Simulation summary

Q: What does DFT (r2SCAN) give for InAl5N3As3 (Cm)?
A: The cell length a is 13.32 angstrom, the lattice parameter b is 3.628 angstrom, the cell length c is 8.568 angstrom and the lattice parameter β (conventional cell) is 104.6 deg.

Q: What does DFT (PBEsol) give for the (10-10) surface of YCuZn (P-62m) (thickness t = 6.1 Å)?
A: The density of states N(E) averaged over approximately EF ± 0.2 eV is 0.977 states/eV per atom.

Q: What does DFT (r2SCAN) give for PtNiCu6 (C2/m)?
A: The volume is 11.9 Å³ per atom.

Q: What does MACE-MPA-0 (machine-learned potential) give for V3Ru5 (Pbam) (remark: without LO-TO splitting)?
A: The highest-frequency Γ mode without LO–TO splitting is 255 cm⁻¹.

Task: estimate the DD-r²SCANH result for rhombohedral BiAlO3 (R3c).
Answer: calculated largest eigenvalue gap in the neighborhood of the Fermi level 4.455 eV and calculated E_LUMO − E_HOMO 4.455 eV

Q: What does DFT-LDA give for a neutral As vacancy in Na2ThAs2 (P-3m1) (45-atom cell, from the pure elements) (remark: doubtful: it includes the strain energy of another functional's geometry)?
A: The formation enthalpy is 3.52 eV.

Q: What does DFT (PBEsol) give for YTlSSe (P63mc)?
A: The directionally averaged hole effective mass (harmonic mean) is 0.288 mₑ, the VRH shear modulus G is 25.27 GPa, the Young's modulus E in the Hill approximation is 64.23 GPa, the single-crystal elastic constant C11 is 79.13 GPa and the single-crystal elastic constant C12 is 28.78 GPa.

Q: What does EV93 give for SrZnO2 (R-3m)?
A: The electron band mass is 0.60 mₑ.